Cu3SiO4 (space group Cmme) by r2SCAN meta-GGA => heat of formation -1.43 eV per atom